Simulation summary

formula	space group	case	method	minimum interatomic distance r_min for Al-Al pairs [Å]	smallest separation between any aluminum atom and its nearest magnesium neighbour [Å]	smallest separation between any aluminum atom and its nearest rhodium neighbour [Å]	minimum interatomic distance r_min for Mg-Mg pairs [Å]	smallest separation between any magnesium atom and its nearest rhodium neighbour [Å]	minimum interatomic distance r_min for Rh-Rh pairs [Å]
rhodium aluminide	Pm3̄m	random substitution of aluminum by magnesium, 25.0 per 100 lattice sites, or 50% of the Al sites	PBEsol	3.00	2.97	2.50	2.94	2.57	2.82